Compound & Space group & Method & Remark & Result \\
\hline
film of BaF$_{2}$(111) (Fm$\bar{3}$m) on YTaO$_{4}$(010) (P2/c) & - & r²SCAN+rVV10 & - & work of separation 0.811 J/m2; shortest interfacial contact distance 2.18 Å; interface dipole (ID) -1.18 eV \\
I-42d CuAlSe2(110) on Pm-3m PbTiO3(110) & - & r²SCAN+rVV10 with HSE06 band edges & - & VBM of CuAlSe$_{2}$ relative to PbTiO$_{3}$ 1.71 eV; CBM of CuAlSe$_{2}$ relative to PbTiO$_{3}$ 1.32 eV \\
film of KBiS$_{2}$(10$\bar{1}$4) (R$\bar{3}$m) on Zn$_{2}$SnO$_{4}$(100) (Imma) [spinel (110)] & - & r²SCAN+rVV10 & - & work of separation 1.09 J/m2; shortest interfacial contact distance 2.18 Å; interface dipole (ID) -0.189 eV \\
P63/mmc MoTe2(0001) on I4/mmm Ca2ZnN2(001) & - & r²SCAN+rVV10 & - & work of separation 0.526 J/m2; shortest interfacial contact distance 3.32 Å; interface dipole (ID) 2.05 eV \\
InTaO$_{4}$(010)/Mo(110) interface & - & r²SCAN+rVV10 with HSE06 band edges & - & n-type SBH 1.07 eV \\
polar orthorhombic hafnia-type HfO$_{2}$(110)/W(110) interface & - & r²SCAN+rVV10 with HSE06 band edges & - & n-type SBH 2.30 eV \\
HfSiO$_{4}$–Ca interface & - & r²SCAN & a learned potential made the glass & vacuum work function of the electrode cleaved from the insulator 2.74 eV \\
LiF(100) (Fm$\bar{3}$m)/ZnAs$_{2}$(100) (P2$_{1}$/c) stack & - & r²SCAN+rVV10 with HSE06 band edges & - & VBM of LiF relative to ZnAs$_{2}$ -5.41 eV; CBM of LiF relative to ZnAs$_{2}$ 5.56 eV \\
single-layer phosphorene/IrO$_{2}$(110) interface & - & r²SCAN+rVV10 with HSE06 band edges & the sheet didn't stay whole; this method failed a lab check: a barrier's change between two contacts, against spectra & n-type SBH 0.306 eV; p-type SBH 1.21 eV \\
CdO(100) (Fm$\bar{3}$m)/GaP(100) (F$\bar{4}$3m) stack & - & r²SCAN+rVV10 with HSE06 band edges & - & VBM of CdO relative to GaP -1.20 eV; CBM of CdO relative to GaP -2.54 eV \\
tetragonal Ni$_{6}$Co$_{3}$Fe$_{2}$Mn$_{7}$ & P4/mmm & r²SCAN & - & V/N 12.2 A^3/atom \\
film of MoTe$_{2}$(001) (P2$_{1}$/m) on LiCl(100) (Fm$\bar{3}$m) & - & r²SCAN+rVV10 & - & shortest interfacial contact distance 3.62 Å; interface dipole (ID) 0.0497 eV \\
BaZrO$_{3}$(110) (Pm$\bar{3}$m)/Ba$_{4}$Ta$_{2}$O$_{9}$(10$\bar{1}$0) (P6$_{3}$/m) stack & - & r²SCAN+rVV10 with HSE06 band edges & - & VBM of BaZrO$_{3}$ relative to Ba$_{4}$Ta$_{2}$O$_{9}$ -1.75 eV; CBM of BaZrO$_{3}$ relative to Ba$_{4}$Ta$_{2}$O$_{9}$ -2.67 eV \\
film of CdS(111)A (F$\bar{4}$3m) on RbHoSe$_{2}$(0001) (R$\bar{3}$m) & - & r²SCAN+rVV10 & - & work of separation 0.494 J/m2; shortest interfacial contact distance 2.96 Å; interface dipole (ID) 3.55 eV \\
Fm-3m Ar(111) on Fm-3m Mg2Sn(111) & - & r²SCAN+rVV10 with HSE06 band edges & - & VBM of Ar relative to Mg$_{2}$Sn -7.95 eV; CBM of Ar relative to Mg$_{2}$Sn 2.42 eV \\
monolayer WS$_{2}$ stacked on monolayer WSe$_{2}$ & - & r²SCAN+rVV10 with HSE06 band edges & - & CBM of WS$_{2}$ relative to WSe$_{2}$ -0.280 eV \\